| crystal | space group | theory | ΔE_f [eV per atom] |
|---|---|---|---|
| Sc2Zr2Fe2SiGe3 | Cm | r2SCAN+rVV10 | -0.70 |